First-principles data

r2SCAN predicts that W on Ti's site in TiC [Fm-3m] (remark: not checked against measurements) has a heat of solution of tungsten (references: bulk W and bulk Ti) of 1.01 eV. rev-vdW-DF2//r2SCAN+rVV10 predicts that acetic acid adsorbed on 4H-SiC(0001), with one H on each top Si atom (coverage 1.02 per nm², intact) (remark: not checked against measurements) has an adsorbate binding energy E_b (more negative = stronger binding) of -0.21 eV. r2SCAN predicts that a vacancy of Ge in zinc-blende SiGe [F-43m] (an ordered alloy, net spin 0 μB at charge 0 and 1 μB at charge -1) (remark: the same atoms are lower as another defect; the spin is unsure) has a ΔQ in the one-dimensional configuration coordinate diagram (0/-1) of 3.25 amu^½ Å and a largest shift in atomic position between the relaxed 0 and -1 charge states of 0.19 Å. harmonic transition-state theory on rev-vdW-DF2 predicts that Ir(CH2CHCH2)2* + O* -> Ir(CH2CHCH2)(CH2CCH2)* + OH* on Ir (211) (remark: this method missed its lab check on barriers) has a log10(k_f/s⁻¹) at 200 °C, per site at unit coverages of -4.2, a log10(k_f/s⁻¹) at 300 °C, per site at unit coverages of -1.4, a log10(k_f/s⁻¹) at 400 °C, per site at unit coverages of 0.6 and a log10 k_b (s⁻¹ per site, unit coverages) at 300 °C of -2.5. RPBE//r2SCAN+rVV10 predicts that the reaction C4H9S* + H2 → BuSH + H* at a full inhibitor layer of butanethiol (bound by BuSH → C4H9S* + ½ H2; 5.6 per nm²) on pristine (100) surface of TiN (1.78 nm² cell) (remark: r2SCAN+rVV10 missed its lab check on layers' densities and losses; a higher saddle may lie on the way; an unconfirmed saddle) has a transition-state energy relative to the separated reactants of 1.28 eV and a largest E_a from a path minimum of 0.19 eV. scalar-relativistic LDA predicts that an isolated neutral Rb–Ru atom pair (lowest electronic state found, spin-unrestricted) (remark: unlike r2SCAN's) has a net number of unpaired electrons at 0.35 Å of 3 and a net number of unpaired electrons at 2.2 Å of 1. HSE06 gives interstitial Ta in diamond cubic Si [Fd-3m] (charge 0, spin 1/2, about C3v symmetry, nucleus: Si with 4 Si at 2.35 to 2.36 Å, 6.09 Å from the atom with the most spin, mean of 6 alike) (remark: sensitive to the k-mesh; the isotropic part lacks core polarization) an isotropic hyperfine interaction with the ²⁹Si nucleus of -7.62 MHz and an axial component b of the ²⁹Si hyperfine tensor (A∥ = a + 2b) of -0.51 MHz. r2SCAN-D4//ωB97X-D3(BJ) gives gaseous TaOF (name: fluorooxotantalum) (remark: not checked against measurements) a vertical ionization potential of 8.21 eV, an adiabatic ionization energy of 8.09 eV, a vertical first electron affinity of 1.40 eV and an adiabatic electron affinity of 1.56 eV. rev-vdW-DF2//r2SCAN+rVV10 gives the reaction [C6H6N]* + Hf(NMe2)4 → NMe2* + [C6H6N]Hf(NMe2)3 (Hf(NMe2)4 = tetrakis(dimethylamido)hafnium) at a full inhibitor layer of aniline (bound by aniline + OH* → C6H6N* + H2O; 4.3 per nm²), less one molecule per cell, on a-InGaZnO4 with a surface OH coverage of 6.9 per nm² (1.16 nm² cell) (remark: not checked against measurements; may be too low, as electrons probably enter the slab's coarsely sampled conduction band; one patch of a glass that a learned potential made; the slab has a lower form) a transition-state energy relative to the separated reactants of 1.87 eV, a reaction barrier from the adsorbed state of 2.67 eV, an energy of the adsorbed products relative to the separated reactants of 0.34 eV and a reaction energy including product desorption, relative to the separated reactants of 0.39 eV. r2SCAN ΔSCF on r2SCAN+rVV10 geometries predicts that a Cl atom (in ClSi; bonded to Si) of reacted SiCl2 (split into ClSi (on Ru) and Cl (on Ru)) on clean Ru(0001) (coverage 0.99 per nm²) (remark: not checked against measurements; other products may be lower) has a BE(Cl 2p3/2) + Φ(adsorbate-free surface) − BE(Cl 2p3/2, Cl bonded to Si in SiCl2 gas) of -2.23 eV, an initial-state term of ΔE_B(Cl 2p3/2) relative to Cl attached to Si in SiCl2 gas, after adding the work function Φ of the adsorbate-free surface of 0.12 eV and a final-state contribution to the Cl 2p3/2 core-level shift relative to Cl bonded to Si in gas-phase SiCl2, with the work function of the adsorbate-free surface added of -2.35 eV. RPBE on rescaled r2SCAN geometries gives He bound to the Ti vacancy in TiSi2 (titanium silicide) [Fddd] (He next to 10 Si and 4 Ti) (remark: not checked against measurements) an E_b of interstitial He to the vacancy (no ZPE, E_b > 0 for attraction) of 2.74 eV and a trapping energy of interstitial helium at the vacancy (positive if trapping is favourable, including r2SCAN zero-point energy) of 2.75 eV. transition-state theory on rev-vdW-DF2//r2SCAN+rVV10 predicts that (cyclopentadienyl)tris(dimethylamido)zirconium adsorbed on clean W(110) (1.13 nm² cell, gas at 10 Pa) (remark: this method missed its lab check on desorption; crowded by its periodic images; the adsorbed molecule has a nearly broken bond) has a log10 of the equilibrium fractional coverage by the intact molecule at 250 °C, ignoring reactions of 0.0. r2SCAN+rVV10 gives one W atom on free-standing monolayer 1H-WSe2 with a vacancy of one W and three of its Se neighbours (cut from the upper face) (where it lands from above) a W Bader charge of 0.83 e, a Hirshfeld atomic spin moment, W of 0.00 μB, a N↑ − N↓ of 0 μB, a d_min(W–Se) of 2.49 Å and a minimum W-W distance of 2.64 Å. ωB97M-V//ωB97X-D3(BJ) gives the gas-phase ion-pair formation e⁻ + Zr(OMe)3(SMe) → Zr(OMe)2(SMe)⁺ + OCH3⁻ + e⁻ (remark: not checked against measurements) a thermodynamic energy threshold E_thr at 0 K of 9.45 eV. ωB97M-V/SMD//B3LYP-D4 gives the first transition state in the aqueous cleavage of the Si-Si bond of SiH(NH2)2-SiH3 (a cluster model of silicon-rich nitride) by OH⁻ (3 further explicit waters, etchant at 1 mol/L, associative path; at this point: Si-O forms) a Si-Si Wiberg bond order (bond to the leaving group) of 0.94, a charge of the central Si in Knizia's intrinsic atomic orbital scheme of 1.09 e, an IAO charge on the leaving Si of 0.33 e and a WBI(Si–O, forming) of 0.08. r2SCAN predicts that a Zn atom (neighbours O at 1.94, 1.98, 2.06 and 2.17 Å; nearest metal Zn at 2.72 Å; 5.45 Å from the defect) at an O vacancy holding one H (charge 0; as H on metal; the missing O was bonded to 1 Ga and 3 Zn; nearest metals Zn at 1.7 Å, Zn at 1.9 Å, Zn at 2.3 Å, Ga at 2.7 Å and Zn at 3.3 Å) in amorphous Ga-Zn-O with Ga:Zn = 1:2 (remark: not checked against measurements; a learned potential made the glass; the isotropic part lacks core polarization; this form is never the stable one in HSE06) has an A_iso(⁶⁷Zn) of 21.4 MHz, a principal ⁶⁷Zn hyperfine coupling constant of smallest magnitude of 20.5 MHz, a ⁶⁷Zn hyperfine coupling A_yy (intermediate-magnitude principal value) of 20.6 MHz and a ⁶⁷Zn hyperfine tensor eigenvalue of greatest magnitude of 23.2 MHz.